First-principles data

When *MoO2I2 → *MoOI2 + *O on Mo(110) predosed with oxygen to 10.7 atoms nm⁻² (1.12 nm² of surface per periodic cell) is calculated with harmonic transition-state theory on optB88-vdW//rev-vdW-DF2 (remark: the same calculation in rev-vdW-DF2 missed its lab check on clean surfaces' barriers; the layer has a lower arrangement that the search missed; the barrier may be far too high, as the path may not begin at the reactant's lowest pose; the layer rearranges into a higher form than its reference, and a lower one may exist), the log10 of the reactive sticking coefficient at 300 °C, neglecting site blocking by the layer is 0.0.
We ran harmonic transition-state theory on r²SCAN+rVV10//rev-vdW-DF2 on the conversion of adsorbed 1,3-cyclohexadiene into cyclo[CH2CHCHCHCHCH]* and H* on Ru(0001) precovered with 4.9 C2H5/nm² (1.02 nm² cell, chd: 1,3-cyclohexadiene) (remark: the same calculation in rev-vdW-DF2 missed its lab check on clean surfaces' barriers; the layer has a lower arrangement that the search missed; the layer rearranges into a higher form than its reference, and a lower one may exist; the search may have missed a lower arrangement of the layer; any barrier to entering the layer is left out; may be too fast, as any rise to the separated fragments isn't counted) and found that its log10 of the reactive sticking coefficient at 300 °C, neglecting site blocking by the layer is 0.0.